Simulation summary

crystal; system; functional; remark; result
free pair of neutral iron and mercury atoms; lowest electronic state found, unrestricted calculation; scalar-relativistic PBE0; unlike r2SCAN's; net number of unpaired electrons at 1.5 Å 4
an isolated pair of neutral In and Hg atoms; lowest electronic state found, spin-unrestricted; scalar-relativistic LDA; unlike r2SCAN's; "net number of unpaired electrons at 0.6 Å 3; net number of unpaired electrons at 1.2 Å 1"
an isolated pair of neutral N and Xe atoms; lowest electronic state found, spin-unrestricted; scalar-relativistic r2SCAN; -; "net number of unpaired electrons at 0.5 Å 1; net number of unpaired electrons at 0.6 Å 1; net number of unpaired electrons at 0.7 Å 1; net number of unpaired electrons at 0.8 Å 1; net number of unpaired electrons at 0.9 Å 1; net number of unpaired electrons at 1 Å 1"
free pair of neutral boron and bismuth atoms; lowest electronic state found, unrestricted calculation; scalar-relativistic CCSD(T); unlike r2SCAN's; net number of unpaired electrons at 1.8 Å 0.00